compound, symmetry, case, theory, result
Mg4MnO5, I4/mmm, "+2% biaxial strain in the (001) plane, other dimensions held", rigid-ion Morse (force field), strain-induced change in total energy 8.418 meV/atom; average in-plane stress (σ_xx + σ_yy)/2 (tensile > 0) 6.476 GPa
MoS2Se2W, -, "2D sheet, +3.2% uniaxial strain along the shortest lattice vector", Stillinger-Weber (force field), strain-induced change in total energy 10.04 meV/atom; 2D uniaxial stress σ (positive in tension) 3.307 N/m